Calculated properties

ZrTiO₄ (P2/c, No. 13) by PBEsol → CBM effective mass 0.68 m0
BaCaTi₂O₆ (Imm2, No. 44) by r²SCAN → CBM effective mass 0.92 m0
Ga₄Te₂SeS (P3m1, No. 156) by r2SCAN+D3(BJ) → CBM effective mass 0.13 m0
RbMnSb (P4/nmm, No. 129) by PBEsol (remark: doubtful) → CBM effective mass 1.50 m0
Sc₂LuAlO₆ (P-6m2, No. 187) by r²SCAN → CBM effective mass 0.60 m0
HgMgSnSe₂S₂ (C2, No. 5) by PBEsol → CBM effective mass 0.18 m0
PbCdSe2 (Cm), on the lattice of PbCdS2 by r2SCAN+rVV10 → CBM effective mass 0.50 m0
HfTiS2Se2 (C2) by PW91 → CBM effective mass 1.31 m0
GaScO₃ (P3m1, No. 156) by WC → CBM effective mass 0.37 m0
NaBiO2 (C2/c), +1.5% uniaxial strain along [001] by PBE+D4 → CBM effective mass 0.37 m0
HfSi2O6 (C222), -0.8% biaxial strain in the (100) plane by PBEsol → CBM effective mass 0.56 m0
Bi₂FeAlO₆ (R-3, No. 148), +2% isotropic strain within the (0001) plane by PBEsol (remark: doubtful) → CBM effective mass 3.00 m0
Sn₄S₂TeSe (Pm, No. 6), +1.2% isotropic strain within the (001) plane by optB88-vdW (remark: doubtful: the k-points may have missed a band edge, or a crossing of bands) → CBM effective mass 0.37 m0
TiRuO₃ (R3c, No. 161) by LAK → CBM effective mass 1.45 m0
ZrSiO4 (Pmma) by SCAN → CBM effective mass 0.93 m0
PbGe₄Se₃Te₂ (R3m, No. 160), +2.4% biaxial strain in (0001), no Poisson relaxation by optB88-vdW → CBM effective mass 0.24 m0
Al₂SeS (P-6m2, No. 187), +3% isotropic strain within the (0001) plane by PBE+D3(BJ) (remark: doubtful: the result may have an error that comes from the set-up or the analysis) → CBM effective mass 0.72 m0
Cu₃NbSe₃S (R3m, No. 160), +2% biaxial strain in (11-20), no Poisson relaxation by PBE (remark: doubtful) → CBM effective mass 1.14 m0
ScAlO₃ (R32, No. 155) by LDA → CBM effective mass 1.78 m0
Al₂AsSb (P3m1, No. 156) by PBE → CBM effective mass 0.11 m0
PbZnS₂ (R-3m, No. 166) by RPBE (remark: doubtful: the gap is so narrow that the bands may be inverted) → CBM effective mass 0.21 m0
RbOH (P2₁/m, No. 11), +0.75% isotropic strain within the (010) plane by r²SCAN → CBM effective mass 0.44 m0
InAl₂N₃ (Cmc2₁, No. 36), -2% isotropic strain within the (001) plane by PBE → CBM effective mass 0.25 m0
h-BN (P63/mmc), +0.75% uniaxial strain along [0001] by non-SCC DFTB+LJ (tight binding) → CBM effective mass 0.58 m0